| formula | space group | method | result |
|---|---|---|---|
| Cs<sub>2</sub>AgNiCl<sub>6</sub> | I4/mmm | r2SCAN+U+rVV10 | nickel electric field gradient (V<sub>zz</sub>) -6.22 ×10²¹ V/m²; EFG asymmetry parameter η at the Ni site 0.00; magnitude of the Ni quadrupole coupling constant 24.4 MHz; highest ν<sub>NQR</sub>(Ni) 12.2 MHz |
| Sc<sub>3</sub>CSe<sub>2</sub> | C2/m | r2SCAN | carbon electric field gradient (V<sub>zz</sub>) -0.07 ×10²¹ V/m²; EFG asymmetry parameter η at the C site 0.78 |
| NaCd<sub>2</sub>MoF<sub>8</sub> | Cmmm | r2SCAN+U | sodium electric field gradient (V<sub>zz</sub>) -1.61 ×10²¹ V/m²; EFG asymmetry parameter η at the Na site 0.69; magnitude of the Na quadrupole coupling constant 4.04 MHz; highest ν<sub>NQR</sub>(Na) 2.17 MHz; cadmium electric field gradient (V<sub>zz</sub>) -4.00 ×10²¹ V/m²; EFG asymmetry parameter η at the Cd site 0.99 |
| K2SrOsO5 | Immm | r2SCAN | potassium electric field gradient (V<sub>zz</sub>) -3.48 ×10²¹ V/m²; EFG asymmetry parameter η at the K site 0.19; magnitude of the K quadrupole coupling constant 5.08 MHz; highest ν<sub>NQR</sub>(K) 2.56 MHz; strontium electric field gradient (V<sub>zz</sub>) 5.51 ×10²¹ V/m²; EFG asymmetry parameter η at the Sr site 0.51 |
| CsRb2Pb2F7 | C2/m | r2SCAN | cesium electric field gradient (V<sub>zz</sub>) -5.93 ×10²¹ V/m²; EFG asymmetry parameter η at the Cs site 0.79; magnitude of the Cs quadrupole coupling constant 0.491 MHz; highest ν<sub>NQR</sub>(Cs) 0.098 MHz; rubidium electric field gradient (V<sub>zz</sub>) -5.26 ×10²¹ V/m²; EFG asymmetry parameter η at the Rb site 0.53 |
| Ti4RhPt3 | Pm | r2SCAN | rhodium electric field gradient (V<sub>zz</sub>) 4.05 ×10²¹ V/m²; EFG asymmetry parameter η at the Rh site 0.54 |
| Co<sub>2</sub>FeAl | P4/mmm | r2SCAN | aluminum electric field gradient (V<sub>zz</sub>) 0.42 ×10²¹ V/m²; EFG asymmetry parameter η at the Al site 0.00; magnitude of the Al quadrupole coupling constant 1.50 MHz; highest ν<sub>NQR</sub>(Al) 0.451 MHz |
| monoclinic Fr₃RhCl₆ | #12 | r2SCAN+rVV10 | rhodium electric field gradient (V<sub>zz</sub>) 0.41 ×10²¹ V/m²; EFG asymmetry parameter η at the Rh site 0.17 |
| C<sub>4</sub>H<sub>9</sub>FNO<sub>3</sub>P | P2<sub>1</sub>2<sub>1</sub>2<sub>1</sub> | r2SCAN+rVV10 | fluorine electric field gradient (V<sub>zz</sub>) 27.8 ×10²¹ V/m²; EFG asymmetry parameter η at the F site 0.02 |
| KNaWF<sub>6</sub> | P-31c | r2SCAN+U | potassium electric field gradient (V<sub>zz</sub>) -0.61 ×10²¹ V/m²; EFG asymmetry parameter η at the K site 0.00; magnitude of the K quadrupole coupling constant 0.889 MHz; highest ν<sub>NQR</sub>(K) 0.444 MHz; sodium electric field gradient (V<sub>zz</sub>) 0.39 ×10²¹ V/m²; EFG asymmetry parameter η at the Na site 0.00 |
| MgVRu<sub>2</sub> | P4/mmm | r2SCAN | magnesium electric field gradient (V<sub>zz</sub>) 0.31 ×10²¹ V/m²; EFG asymmetry parameter η at the Mg site 0.00; magnitude of the Mg quadrupole coupling constant 1.51 MHz; highest ν<sub>NQR</sub>(Mg) 0.454 MHz; vanadium electric field gradient (V<sub>zz</sub>) 1.14 ×10²¹ V/m²; EFG asymmetry parameter η at the V site 0.00 |
| BaAg<sub>2</sub>Sn<sub>2</sub> | C2/m | r2SCAN | tin electric field gradient (V<sub>zz</sub>) 9.38 ×10²¹ V/m²; EFG asymmetry parameter η at the Sn site 0.00 |